Computed values

Crystal & System & Theory & Remark & Arrhenius activation energy of the reaction from the adsorbed state (250 °C) [eV] & Log10 of the rate constant of the reaction from the adsorbed state in s⁻¹ (250 °C) & Log10 of the reverse rate constant in s⁻¹ (250 °C) & Log10 of the forward rate per site in s⁻¹, ignoring the reverse reaction (250 °C) \\
\hline
methylated amorphous SiO2 (a model of SiOCH), with 2.8 Si-CH3 and 1.4 OH per nm² & reaction O-H* + Ru(chd)(CO)3 → O-Ru(CO)3(chd·H)* (Ru(chd)(CO)3 = tricarbonyl(1,3-cyclohexadiene)ruthenium), 1.45 nm² cell, gas at 10 Pa & transition-state theory on ωB97M-V//r2SCAN+rVV10 & r2SCAN+rVV10 missed its lab check on sticking probabilities; one patch of a glass that a learned potential made; the slab may have a lower form & 1.21 & 0.1 & 3.8 & -8.4 \\